BaErCuS3 (space group Cmcm) by r2SCAN meta-GGA => elastic constant (C11) 130 GPa, elastic constant (C12) 39.6 GPa, elastic constant (C13) 24.5 GPa, elastic constant (C22) 92.0 GPa, elastic constant (C23) 34.6 GPa, elastic constant (C33) 130 GPa
MgPd6Al8 (space group R-3) by r2SCAN meta-GGA => wavelength (dip in reflectance) 410 nm, reflectance (dip in reflectance) 34 %